Simulation summary

Au11PtSr [No. 2], copper replacing gold (next to 11 Au, 1 Pt and 1 Sr), 1 out of 22
functional: DFT-PBEsol
substitution energy E_sub: 0.20 eV

C2Hf3N2Zr [No. 160]
functional: hybrid DFT (HSE06)
remark: doubtful: it includes the strain energy of another functional's geometry
formation energy per atom: -1.49 eV/atom

Br2Li4O [No. 139], (100) facet, 9.7 Å slab
functional: HSE12s
electron affinity: 1.58 eV

CsKLaBiSe4 [P2/m]
functional: LAK
formation energy referenced to the P2/m phases of Cs2LaBiSe4 and K2LaBiSe4: 24.76 meV atom⁻¹